DFT results

r2SCAN with HSE06's shift predicts that amorphous 69.4SiO2·17.6Al2O3·12.9ZrO2 (remark: a learned potential made the glass) has a theoretical Tauc-plot optical bandgap of 5.56 eV and a refractive index n at λ = 633 nm of 1.587.
r2SCAN with HSE06's shift gives amorphous La68Si17Hf15 oxynitride with 9% N (remark: a learned potential made the glass) a theoretical Tauc-plot optical bandgap of 4.28 eV and a refractive index n at λ = 633 nm of 2.039.
r2SCAN+rVV10 gives a-Al0.61Si0.39O1.571N0.083 (remark: a learned potential made the glass) a gravimetric density of 2.811 g cm⁻³, an E-modulus of 118 GPa, a cation coordination number (mean) of 4.25, an average bond length of 1.745 angstrom and a formation energy per atom (E_form) of -2.98 eV per atom.
a learned potential predicts that amorphous Ge32As18Sb10Te40 has a specific mass of 5.369 g cm⁻³, an atomic number density ρ_0 of 32.35 atoms/nm³ and a mean coordination number (MCN) of 3.08.